LDA gives an Y_Ti center (12-fold site) in tetragonal Ti5Se4 (I4/m, No. 87) (1/15 substitution) a density of states within about 0.4 eV of the Fermi level of 0.853 states/eV per atom.

GAM predicts that tetragonal InSn3 (I4/mmm, No. 139) (remark: doubtful: it relaxed to a cell whose proportions differ from the given one's by over 8%) has a density of states within about 0.4 eV of the Fermi level of 0.521 states/eV per atom.

B3LYP predicts that a neutral S vacancy (site 1 of 3) in Cd4HgS3Te2 (Cm) (30-atom cell) has a calculated widest gap near the Fermi level of 1.922 eV and a calculated gap between filled and empty levels of 1.922 eV.

HSE06 predicts that an I_Te center (6-fold site) in a sheet of Bi3Te4 (6.25% I substitution) has a density of states within about 0.4 eV of the Fermi level of 0.409 states/eV per atom.

r2SCAN gives a V_Ge⁰ center (site 2 of 4) in monoclinic Ge2Si (C2, No. 5) (Si-rich case, periodic cell with 24 atoms) a formation energy of 2.78 eV.

PBEsol gives monoclinic CdPbAsP (Cc, No. 9) a volume of 27.9 Å³ per atom.

r2SCAN predicts that RhAuCuZn (F-43m) has a volume of 13.8 Å³ per atom.

HSE12+SOC predicts that the (110) surface of Au3Cu2Ge (P4/mmm) (4.4 Å film) has a calculated band gap of 0.00 eV.

PBEsol predicts that tetragonal Zr2BiO2 (I4/mmm, No. 139) (remark: doubtful: it relaxed to a cell whose proportions differ from the given one's by over 8%) has a calculated band gap of 0.00 eV.

HSEsol predicts that a Br_I center (1-fold site) in rhombohedral AgTl2I3 (R-3, No. 148) (1/18 substitution) has a calculated widest gap near the Fermi level of 2.961 eV and a calculated gap between filled and empty levels of 2.961 eV.

HSE06 gives the (11-20) surface of Cu6Zn (R-3) (10.1 Å film) a work function of 4.26 eV.

SevenNet-0 (machine-learned potential) gives a V_Cu⁰ center (site 3 of 3) in orthorhombic Ni2Cu5Al (Pbam, No. 55) (32-atom cell, chemical potentials of the pure elements) a formation energy of 0.92 eV.

r2SCAN gives the (10-10) surface of Cd6Se5Te (P31m) (19.6 Å film) a mean distance to the nearest neighbour of 2.646 Å, a distance between the film's outermost nuclei of 18.00 Å and a shortest distance between two atoms of 2.568 Å.

r2SCAN+rVV10 gives a Ta_Nb center in A15 Nb3Ge (1/24 substitution) a density of states within about 0.4 eV of the Fermi level of 1.017 states/eV per atom.

r2SCAN gives the (11-20) facet of rhombohedral Y3Se2 (R-3c, No. 167) (d_slab = 13.7 Å) a surface energy of 0.88 J/m².

vdW-DF3-opt2 predicts that the (010) surface of Au4CuGa (Cmmm) (16.3 Å film) has a density of states within about 0.2 eV of the Fermi level of 0.279 states/eV per atom.